Simulation summary

Task: estimate the rev-vdW-DF2//r2SCAN+rVV10 result for the reaction O(surface) + 1/2 S2(g) → S(surface) + 1/2 O2(g) on S-exchanged, initially bare w-ZnO(101̄0) (4.5 O nm⁻² replaced) (A = 1.34 nm² per surface cell) (remark: not checked against measurements).
Answer: mean energy change of the reaction on going from zero to this coverage 0.66 eV

Q: What does r2SCAN+rVV10 give for the reaction HF(g) → HF(surface, split or whole) on HF/a-Al₂O₃ (coverage 9.9 nm⁻², clean starting surface) (A = 1.11 nm² per surface cell) (remark: not checked against measurements; a rebuilt layer, which a real surface needn't reach; one patch of a glass that a learned potential made; the slab may be too thin)?
A: The mean energy change of the reaction on going from zero to this coverage is -1.62 eV and the interval-averaged reaction energy (coverage from 7.2/nm² to the current coverage) is -1.33 eV.

Q: What does RPBE//r2SCAN+rVV10 give for the reaction OH(surface) + HCl(g) → Cl(surface) + H2O(g) on α-cristobalite SiO2(101) with 4.9 single silanols per nm², after replacing 0.6 OH per nm² by Cl (1.63 nm² cell) (remark: not checked against measurements)?
A: The mean energy change of the reaction on going from zero to this coverage is 0.12 eV.

Task: estimate the r2SCAN+rVV10 result for the reaction H(g) → H(surface) on initially unpassivated aluminum (100) surface with hydrogen adsorbed to an areal density of 25.1 atoms/nm² (A = 1.27 nm² per surface cell) (remark: this method missed its lab check; a rebuilt layer, which a real surface needn't reach).
Answer: mean energy change of the reaction on going from zero to this coverage -2.35 eV

Q: What does r2SCAN+rVV10 give for the reaction N(g) → N(surface) on initially unpassivated ruthenium (0001) surface with nitrogen adsorbed to an areal density of 15.9 atoms/nm² (A = 0.76 nm² per surface cell) (remark: this method missed its lab check; a rebuilt layer, which a real surface needn't reach)?
A: The mean energy change of the reaction on going from zero to this coverage is -4.97 eV.

Q: What does rev-vdW-DF2//r2SCAN+rVV10 give for the reaction N(surface) + 3 HF(g) → 3 F(surface) + NH3(g) on rearranged form of amorphous Si3N4 with F and NH, after replacing 2.6 N per nm² by 3 F each (A = 1.16 nm² per surface cell) (remark: not checked against measurements; a rebuilt layer, which a real surface needn't reach; its edge-sharing tetrahedra may be unusually reactive; one patch of a glass that a learned potential made)?
A: The mean energy change of the reaction on going from zero to this coverage is -3.82 eV and the interval-averaged reaction energy (coverage from 1.7/nm² to the current coverage) is -3.52 eV.

Q: What does HSE06//r2SCAN+rVV10 give for the reaction OH(surface) + 1/2 F2(g) → F(surface) + 1/2 O2(g) + 1/2 H2(g) on 4H-SiC(0001), with one OH on each top Si atom, after replacing 1.0 OH per nm² by F (0.98 nm² cell) (remark: r2SCAN+rVV10 missed its lab check on metals; on the hexagonally stacked one of this polytype's two terraces; the starting surface has a lower form)?
A: The mean energy change of the reaction on going from zero to this coverage is -0.50 eV.

Q: What does HSE06//r2SCAN+rVV10 give for the reaction O(surface) + Br2(g) → 2 Br(surface) + 1/2 O2(g) on initially bare MgO(100), after replacing 2.8 O per nm² by 2 Br each (A = 1.41 nm² per surface cell) (remark: not checked against measurements; a rebuilt layer, which a real surface needn't reach)?
A: The mean energy change of the reaction on going from zero to this coverage is 0.63 eV.

Task: estimate the RPBE//r2SCAN+rVV10 result for the reaction NH2(surface) + HF(g) → F(surface) + NH3(g) on AlN(10-10), with one NH2 on each top Al and one H on each top N, after replacing 4.3 NH2 per nm² by F (A = 0.93 nm² per surface cell) (remark: not checked against measurements).
Answer: mean energy change of the reaction on going from zero to this coverage -1.46 eV and interval-averaged reaction energy (coverage from 2.2/nm² to the current coverage) -1.35 eV

Task: estimate the r2SCAN+rVV10 result for the reaction HCl(g) → HCl(surface, split or whole) on HCl/a-HfO₂ (coverage 2.5 nm⁻², clean starting surface) (A = 1.20 nm² per surface cell) (remark: not checked against measurements; a rebuilt layer, which a real surface needn't reach; one patch of a glass that a learned potential made).
Answer: mean energy change of the reaction on going from zero to this coverage -2.10 eV and interval-averaged reaction energy (coverage from 0.8/nm² to the current coverage) -1.78 eV

Task: estimate the HSE06//r2SCAN+rVV10 result for the reaction H(surface) + HCl(g) → Cl(surface) + H2(g) on Cl-exchanged Si(111):H (one H per top Si atom) with 5.2 H per nm² converted to Cl (A = 1.15 nm² per surface cell) (remark: r2SCAN+rVV10 missed its lab check on metals).
Answer: mean energy change of the reaction on going from zero to this coverage -0.61 eV and interval-averaged reaction energy (coverage from 2.6/nm² to the current coverage) -0.56 eV

Q: What does r2SCAN+rVV10 give for the reaction O(surface) + 2 HF(g) → 2 F(surface) + H2O(g) on reconstruction of the F-bearing fluorinated (1̄11) facet of m-ZrO₂, with 4.5 O removed per nm² and 2 F put in place of each (A = 1.33 nm² per surface cell) (remark: not checked against measurements; a rebuilt layer, which a real surface needn't reach)?
A: The mean energy change of the reaction on going from zero to this coverage is -1.33 eV and the interval-averaged reaction energy (coverage from 3.0/nm² to the current coverage) is -1.27 eV.

Task: estimate the rev-vdW-DF2//r2SCAN+rVV10 result for the reaction HCl(g) → Cl(surface) + 1/2 H2(g) on O-precovered Mo(110) (θ_O = 0.5 ML, 2×1, threefold hollows) after Cl adsorption to a coverage of 10.7 nm⁻² (A = 1.12 nm² per surface cell) (remark: r2SCAN+rVV10 missed its lab check; a rebuilt layer, which a real surface needn't reach).
Answer: mean energy change of the reaction on going from zero to this coverage -0.69 eV

Q: What does RPBE//r2SCAN+rVV10 give for the reaction H(surface) + 1/2 I2(g) → I(surface) + 1/2 H2(g) on Si₀.₅Ge₀.₅(100)-(2×1), with one H on each dimer atom, after replacing 0.8 H per nm² by I (A = 1.23 nm² per surface cell) (remark: r2SCAN+rVV10 missed its lab check on metals; one random arrangement of the alloy)?
A: The mean energy change of the reaction on going from zero to this coverage is -0.81 eV.

Q: What does r2SCAN+rVV10 give for the reaction S(surface) + 1/2 Cl2(g) → Cl(surface) + 1/2 S2(g) on monolayer MoS2, after replacing 5.7 S per nm² by Cl (1.40 nm² cell) (remark: not checked against measurements; a rebuilt layer, which a real surface needn't reach)?
A: The mean energy change of the reaction on going from zero to this coverage is 1.33 eV.

Q: What does RPBE//r2SCAN+rVV10 give for the reaction HCl(g) → HCl(surface, split or whole) on HCl/a-InGaZnO₄ (coverage 1.7 nm⁻², clean starting surface) (A = 1.16 nm² per surface cell) (remark: not checked against measurements; a rebuilt layer, which a real surface needn't reach; one patch of a glass that a learned potential made)?
A: The mean energy change of the reaction on going from zero to this coverage is -1.71 eV and the interval-averaged reaction energy (coverage from 0.9/nm² to the current coverage) is -1.58 eV.

Q: What does r2SCAN+rVV10 give for the reaction O(surface) + 2 HCl(g) → 2 Cl(surface) + H2O(g) on initially bare RuO2(110), after replacing 3.4 O per nm² by 2 Cl each (1.18 nm² cell) (remark: not checked against measurements; its electronic state is in doubt)?
A: The mean energy change of the reaction on going from zero to this coverage is -2.20 eV and the interval-averaged reaction energy (coverage from 0.9/nm² to the current coverage) is -2.13 eV.

Task: estimate the r2SCAN+rVV10 result for the reaction HCl(g) → Cl(surface) + 1/2 H2(g) on initially clean TiN(100) after adsorption of 11.2 Cl atoms per nm² (A = 0.71 nm² per surface cell) (remark: not checked against measurements; a rebuilt layer, which a real surface needn't reach).
Answer: mean energy change of the reaction on going from zero to this coverage -1.10 eV

Task: estimate the RPBE//r2SCAN+rVV10 result for the reaction S(g) → S(surface) on initially unpassivated copper (110) surface with sulfur adsorbed to an areal density of 16.7 atoms/nm² (A = 0.72 nm² per surface cell) (remark: r2SCAN+rVV10 missed its lab check; a rebuilt layer, which a real surface needn't reach).
Answer: mean energy change of the reaction on going from zero to this coverage -3.44 eV

Q: What does RPBE//r2SCAN+rVV10 give for the reaction HF(g) → HF(surface, split or whole) on initially bare α-MoO3(010), after adsorbing 3.1 HF per nm² (1.29 nm² cell) (remark: not checked against measurements; the slab may be too thin)?
A: The mean energy change of the reaction on going from zero to this coverage is -0.13 eV and the interval-averaged reaction energy (coverage from 1.5/nm² to the current coverage) is -0.26 eV.

Q: What does HSE06//r2SCAN+rVV10 give for the reaction O(surface) + 2 HF(g) → 2 F(surface) + H2O(g) on rearranged form of fluorinated rutile TiO2(110), with terminal F and bridging F, after replacing 1.7 O per nm² by 2 F each (A = 1.15 nm² per surface cell) (remark: not checked against measurements; a rebuilt layer, which a real surface needn't reach; sensitive to the slab's thickness)?
A: The mean energy change of the reaction on going from zero to this coverage is -0.93 eV and the interval-averaged reaction energy (coverage from 0.9/nm² to the current coverage) is -0.97 eV.

Task: estimate the RPBE//r2SCAN+rVV10 result for the reaction HCl(g) → Cl(surface) + 1/2 H2(g) on initially clean NiSi(010) (Pnma setting, b the shortest axis) after adsorption of 10.6 Cl/nm² (A = 1.13 nm² per surface cell) (remark: not checked against measurements; a rebuilt layer, which a real surface needn't reach; the starting surface has a lower form).
Answer: mean energy change of the reaction on going from zero to this coverage -0.50 eV

Task: estimate the RPBE//r2SCAN+rVV10 result for the reaction 1/2 H2(g) → H(surface) on initially bare InP(110), after adsorbing 8.2 H per nm² (1.47 nm² cell) (remark: r2SCAN+rVV10 missed its lab check on metals).
Answer: mean energy change of the reaction on going from zero to this coverage -0.09 eV and interval-averaged reaction energy (coverage from 5.4/nm² to the current coverage) -0.09 eV

Q: What does r2SCAN+rVV10 give for the reaction HF(g) → F(surface) + 1/2 H2(g) on initially bare W(110), after adsorbing 10.6 F per nm² (0.85 nm² cell) (remark: this method missed its lab check)?
A: The mean energy change of the reaction on going from zero to this coverage is -1.39 eV.